Computed values

r2SCAN+rVV10 run on Ga2Y4O [I4/mmm, tetragonal] finished: volume = 23 A^3/atom
r2SCAN run on Hg2PdK3 [Immm, orthorhombic] finished: shear modulus = 4 GPa, modulus of elasticity = 10 GPa
r2SCAN+U run on V2Mg2BaO8 [I41/acd, tetragonal] finished: shear modulus = 54 GPa, modulus of elasticity = 135 GPa
r2SCAN+rVV10 run on Mg2ZnO3 [Cmc21] finished: incompressibility = 135 GPa
r2SCAN, quasi-harmonic to first order run on MnP-type PtGe [Pnma] finished: average linear CTE at 300 K (r2SCAN) = 11.8 ppm/K, average linear thermal expansion coefficient from 300 to 1000 K calculated with r2SCAN = 12.2 ppm/K, r2SCAN-calculated mean Grüneisen constant at 300 K = 2.29, isochoric temperature derivative of pressure at 300 K from r2SCAN = 5.54 MPa/K
r2SCAN run on In2AgAsS2 [I-4m2, tetragonal], neutral sulfur vacancy (V_S), S-rich finished: defect formation energy = 2.2 eV
r2SCAN, averaged at 300 K, over all directions run on Sr16Ge16O47S [I4/mmm, tetragonal] finished: average hole effective mass = 1.82 m_0
r2SCAN+rVV10 run on NbBr4Cl [P-1, triclinic] finished: volume = 30 A^3/atom
r2SCAN run on NiMnAs [Pnma, orthorhombic], (210) surface plane, slab: large finished: r²SCAN ΔE_ads(O) = 0.17 eV
RPBE run on Pd2Rh3 [R-3m, rhombohedral], (0001) surface plane finished: RPBE-calculated adsorption energy E_ads for CO = -1.17 eV, RPBE-calculated adsorption energy E_ads for COOH = -0.26 eV, E_ads(CO) − E_ads(COOH) (RPBE) = -0.91 eV
r2SCAN run on Sc2GeO5 [C2/c] finished: elongation ratio of the Wulff shape = 1.07, ECS flatness = 1.085, dominant facet family's share of the equilibrium crystal shape (ECS) area = 30 %, surface energy weighted by Wulff facet area fractions = 1.21 J/m^2, energy of formation for a particle 5 nanometres in size = -2.994 eV/atom, Wulff shape sphericity Ψ = 0.92
r2SCAN run on Ca3Al2O6 (tricalcium aluminate) [P1, triclinic] finished: formation energy = -3.2 eV/atom [measured: Ca3Al2O6 (Pa-3): formation enthalpy -857.5 kcal/mol (298 K)]
r2SCAN run on Sc2AgZn16 [R3m], (01-12) surface finished: E_surf = 1.2 J/m^2
r2SCAN+rVV10 run on CdTmCsSe3 [Cmcm, orthorhombic] finished: volume = 30 A^3/atom
a fit to the RPA's screening (on r2SCAN's bands) run on BiEr7Na24Br48 [P-1, triclinic] finished: range-separation parameter μ = 1.18 Å⁻¹
r2SCAN run on Pd3LiSi2 [Imm2, orthorhombic], (010) surface plane finished: E_surf = 1.2 J/m^2
r2SCAN+rVV10 run on ScNiSi3 [Cmmm] finished: incompressibility = 138 GPa
r2SCAN run on Ca3CePt4 [Pm] finished: calculated energy gap = 0.0 eV
r2SCAN+rVV10 run on Ti2PbC [P63/mmc], (10-12) surface finished: workfunction = 3.5 eV
r2SCAN run on MnGa2S4 (manganese thiogallate) [I-4, tetragonal] finished: minimum swap energy ΔE_swap over pairs of unlike atoms = 0.40 eV
r2SCAN+rVV10 run on Nb15In16AuO48 [P1, triclinic] finished: crystal density = 5.42 g/cm³, signed distance to the hull of all other phases (positive above) = 142 meV per atom, cohesive energy (E_coh) = 5.80 eV/atom, Fermi-level density of states = 0.05 per eV per atom
r2SCAN run on In3Ni2Y3 [P-62m, hexagonal], (21-31) surface plane, no spin finished: E_surf = 1.2 J/m^2
r2SCANh run on Cd4Ag7TlGe4S16 [P1, triclinic] finished: formation energy = -0.5 eV/atom
r2SCAN run on SrAlF5 [P21/c] finished: formation energy = -4.1 eV/atom
r2SCAN run on Zn3PtCa4 [Pmm2, orthorhombic] finished: formation energy = -0.5 eV/atom
a fit to the RPA's screening (on r2SCAN's bands) run on Al8In3TlP12 [P1, triclinic] finished: range-separation parameter μ = 1.20 Å⁻¹
r2SCAN+rVV10 run on Pd4Mg3Sb [R-3m, rhombohedral] finished: crystal density = 7.96 g/cm³, signed distance to the hull of all other phases (positive above) = 1 meV per atom, cohesive energy (E_coh) = 3.92 eV/atom, Fermi-level density of states = 0.26 per eV per atom
r2SCAN+rVV10 run on YPd3Al2 [P63/mmc] finished: surface energy γ of the lowest-energy face in its most stable termination = 1.40 J/m^2, work function of the most stable termination of the lowest-energy surface = 2.80 eV
r2SCAN run on Ga2Zn3Se6 [R3, rhombohedral] finished: volume = 24 A^3/atom
HSE06 run on Zn3Hf3N [Fd-3m, cubic] finished: calculated energy gap = 0.0 eV
the RPA on formation and cohesion (on r2SCAN's orbitals) run on HfY4N5 [I4/m, tetragonal] finished: RPA-calculated E_form = -1.91 eV/atom, cohesive energy E_coh from ACFDT-RPA = 6.64 eV/atom
HSE06+D3 run on WTe7S16 [R-3m] finished: maximum local magnetic moment = 1.12 Bohr magnetons, saturation magnetisation μ_0M_s = 0.04 T